With ωB97X-D3(BJ), we obtain for gaseous Sb(OEt)3 (name: triethoxoantimony) a minimum Sb–O distance between central atom and ligand of 1.931 Å, a longest Sb–O distance from the central atom to a ligand of 1.955 Å, a smallest oxygen–antimony–oxygen angle of 93 deg and a ∠(O–Sb–O)_max of 101 deg.

With r²SCAN+rVV10, we obtain for the reaction Si-O + NH3 → Si-NH2 + H-O of one molecule with one Si-O bond in amorphous SiOₓ with x = 1.75 (modelled as Si40O70) (at one 1.63 Å bond picked as typical, with the attacked Si bonded to 3 O and 1 Si, and the leaving O to 2 Si at an angle of 147° to the bond, with the molecule beside it, before it reacts) (remark: the glass is a bond-switching model; other bonds change too) a Si···O separation of the attacked centre and the leaving atom of 1.63 Å, a Si(attacked)–N(molecule) distance of 3.88 Å, a N(molecule)–H(transferred) distance of 1.03 Å and a d(O_leaving–H_transferred) of 3.16 Å.

Calculations on the aqueous cleavage of the Si-N bond of Si(NH2)3-NH2 (a cluster model of silicon nitride) by H2O2 (keeping its O-O bond) (3 further explicit waters, etchant at 1 mol/L, associative path) with LC-ωPBE-D3(BJ)/SMD//B3LYP-D4 (remark: this method missed its lab check; the change with temperature is unreliable; ωB97M-V's Si-N barriers are far below those from measured etch rates) yield a log10 of the Eyring rate constant per bond (s⁻¹) at 80 °C and 1 M etchant of 3.9.

Calculations on cubic Bi3Sr in Pm-3m with r²SCAN + Boltzmann transport with electron-phonon scattering (remark: this method missed its lab check on Hall coefficients for a constant mean free path; without dispersion, so weakly bound layers or chains may lie too far apart) yield a low-field ordinary Hall constant at 295 K (positive if hole-like) of 2.24 ×10⁻¹⁰ m³/C and a Hall mobility limited by electron-phonon scattering at T = 295 K of 5.6 cm² V⁻¹ s⁻¹.

Calculations on antisite nitrogen on the aluminum sublattice in wurtzite AlN in P63mc (charge 0, atom: Al with 4 N at 1.80 to 1.91 Å, 4.0 Å from the defect) with DFT-r2SCAN yield a net Bader charge on Al in the ground state of 2.40 e and a Δq_Bader(Al) relative to the pristine bulk of 0.00 e.

With rev-vdW-DF2//r²SCAN+rVV10, we obtain for dichlorobis(cyclopentadienyl)hafnium adsorbed on a full inhibitor layer of acetic acid (bound by AcOH → C2H3O2* + ½ H2; 7.6 per nm²), less one molecule per cell, on bare ruthenium(0001) (supercell area of 1.57 nm²) (remark: not checked against measurements) a molecular adsorption energy, E(surface + molecule) − E(surface) − E(molecule) of -0.40 eV.

With DFT-r2SCAN, we obtain for an O atom (bonded to 3 Ga; 2.12 Å from the defect) at interstitial H (charge -1; as a hydroxyl; nearest metals Ga at 2.3 Å, Ga at 2.5 Å, Ga at 2.6 Å, Ga at 2.9 Å and Ga at 3.2 Å) in amorphous Ga2O3 (remark: not checked against measurements; a learned potential made the glass; metals trap two of the electrons, and in HSE06 such forms are almost never as stable as charge +1; includes a lasting rearrangement of the glass; without the cell's charged background, about 0.2 eV higher per unit of positive charge; with the core hole its sign may differ) an O 1s binding energy shift in the initial-state approximation, relative to the O mean in the pristine film of 0.23 eV and an initial-state O 1s core-level binding energy shift relative to the same atom in the defect-free structure of -0.20 eV.

Calculations on the reaction Mo(N(CH3)2)* → Mo(CH3NCH2)* + H* on Mo(111) with rev-vdW-DF2 (remark: this method puts whole depositions too far uphill) yield a ΔE_rxn (species adsorbed separately) of -0.02 eV.

Calculations on Pca2₁ ZrO2:N (3.12% anion-site substitution, 1.56% of O sites vacant for charge compensation) (Zr32O61N2 supercell, 0% biaxial strain in the (111) film plane, monodomain, long axis in direction 1 and fluorite-referenced polarization in direction 3) with DFT-PBEsol (remark: not checked against measurements) yield a C44 of 77 GPa, a C55 of 79 GPa and a C66 of 110 GPa.

With PBE0-D3(BJ)//ωB97X-D3(BJ), we obtain for the gas-phase dissociative electron attachment e⁻ + GeF4(NMe3) → GeF3(NMe3)⁻ (as loosely held pieces) + F (remark: not checked against measurements) a thermodynamic threshold (T = 0 K) of 2.10 eV.

Calculations on a tungsten-on-silicon substitution in 4H-SiC in P63mc (4H polytype, charge 0, spin 1, on the quasi-cubic site of Si, about C3v symmetry, nucleus: Si with 4 C at 1.87 to 1.89 Å, 3.2 Å from the atom with the most spin, mean of 3 alike) with PBEsol on HSE06 geometries (remark: the isotropic part lacks core polarization) yield an isotropic hyperfine constant a(²⁹Si) of -32.6 MHz and an axial component b of the ²⁹Si hyperfine tensor (A∥ = a + 2b) of -1.53 MHz.

Calculations on the protonolysis reaction AlH(CH3)2(g) + N2H4(g) → Al(NH2NH)(CH3)2(g) + H2(g) with PBE0-D3(BJ)//ωB97X-D3(BJ) yield a ΔH_rxn at 298 K of -84.0 kJ/mol.